Simulation summary

Al2SnSi3O11 (space group P1, No. 1)
functional: r²SCAN+D3(BJ)
mean electron mass: 0.71 electron masses

C16F8I2 (space group P21/c), at 6 GPa
functional: r²SCAN+D3(BJ)-ATM
mean electron mass: 2.01 electron masses